Calculated properties

## zinc monoxide (ZnO) (space group P6₃mc), Sc on Zn's site at the I1 stacking fault on (0001), net charge +1 e
PBEsol on r²SCAN geometries results
remark: not checked against measurements
segregation energy (on the site nearest the fault plane, negative if bound, from the side of the polar fault on which the guest's energy is lower): 0.022 eV
segregation energy (on the lowest site near the fault, negative if bound, from the side of the polar fault on which the guest's energy is lower): 0.006 eV

## Re (space group P63/mmc), Al on Re's site at the I2 stacking fault on (0001)
PBEsol on r²SCAN geometries results
remark: not checked against measurements; the reference site may not be converged
segregation energy (on the site nearest the fault plane, negative if bound): 0.053 eV
segregation energy (on the lowest site near the fault, negative if bound): -0.052 eV

## zirconium (Zr) (space group P6₃/mmc), Re on Zr's site at the I2 stacking fault on (0001)
RPBE on r²SCAN geometries results
remark: not checked against measurements; a lower structure may be missing; may be too low, as whole planes slid
segregation energy (on the site nearest the fault plane, negative if bound): 0.024 eV
segregation energy (on the lowest site near the fault, negative if bound): -0.312 eV

## zinc telluride (ZnTe) (space group F4̄3m), interstitial Cu at the intrinsic stacking fault on (111), net charge +1 e
PBEsol on r²SCAN geometries results
remark: not checked against measurements
segregation energy (on the lowest site in the fault, negative if bound, from the side of the polar fault on which the guest's energy is lower): -0.048 eV

## ZrSi₂(021) slab with one B atom substituted at the Zr site 4.3 Å below its Si-terminated surface, axes c < a < b, B relaxes off the site
RPBE on rescaled rev-vdW-DF2 geometries results
remark: the same calculation in rev-vdW-DF2 missed its lab check on pure metals; metastable, as a structure with a displaced host atom lies lower; reference state: a host atom moved far off its site; reference state: metastable, as the impurity lies lower away from the site
segregation energy (from the like site 4.6 Å deep, negative if this site is favored): -0.37 eV

## Rh (space group Fm-3m), Ag on Rh's site at the intrinsic stacking fault on (111)
r²SCAN results
remark: not checked against measurements
segregation energy (on the site nearest the fault plane, negative if bound): -0.118 eV

## titanium (Ti) (space group P6₃/mmc), Zr on Ti's site at the I2 stacking fault on (0001)
RPBE on r²SCAN geometries results
remark: not checked against measurements
segregation energy (on the site nearest the fault plane, negative if bound): -0.076 eV

## elemental silicon (Si) (space group Fd3̄m), Tl on Si's site at the extrinsic stacking fault on (111), net charge -1 e
r²SCAN (VASP) results
remark: not checked against measurements
segregation energy (on the site nearest the fault plane, negative if bound): -0.023 eV
segregation energy (on the lowest site near the fault, negative if bound): -0.089 eV

## wolfram (W) (space group Im3̄m), Sc on W's site at the top of the slip by 1/2[11-1] on (112)
RPBE on r²SCAN geometries results
remark: not checked against measurements
segregation energy (on the site nearest the fault plane, negative if bound): -0.250 eV

## Cu (space group Fm-3m), In on Cu's site at the coherent twin boundary on (111)
RPBE on r²SCAN geometries results
remark: not checked against measurements
segregation energy (on the site nearest the fault plane, negative if bound): -0.037 eV

## osmium (Os) (space group P6₃/mmc), Ga on Os's site at the I2 stacking fault on (0001)
RPBE on r²SCAN geometries results
remark: not checked against measurements; the reference site may not be converged
segregation energy (on the site nearest the fault plane, negative if bound): -0.594 eV

## P in place of one Ti atom 1.0 Å below the Si-terminated C49-TiSi2(021) surface, axes a < c < b, P relaxes off the site
r²SCAN+rVV10 on rescaled rev-vdW-DF2 geometries results
remark: the same calculation in rev-vdW-DF2 missed its lab check on pure metals; the real surface would probably be partly covered by its own adatoms; metastable, as the impurity lies lower away from the site; reference state: metastable, as a structure with a displaced host atom lies over 1 eV lower
segregation energy (from the like site 4.5 Å deep, negative if this site is favored): -2.13 eV